First-principles data

Crystal & Symmetry & Functional & Calculated band-gap energy [eV] \\
\hline
thallium cadmium gallium sulfide TlCdGaS4 & I-4 & r²SCAN+rVV10 & 1.58 \\
Ca2(PO4)I & P21/c & evGW0 & 7.00 \\
PaON & P4/nmm & hybrid DFT (HSE06) & 2.90 \\
B2AsP & I-42d & hybrid DFT (HSE06) & 1.86 \\
lanthanum gallium silicide LaGaSi & I41md & DFT (r2SCAN) & 0.00 \\
lead zinc fluoride PbZnF6 & R-3 & r²SCAN+rVV10 & 2.53 \\
strontium oxide SrO2 & Immm & hybrid DFT (HSE06) & 4.21 \\
strontium manganese oxide Sr2Mn2O5 & Pbam & r²SCANh & 2.69 \\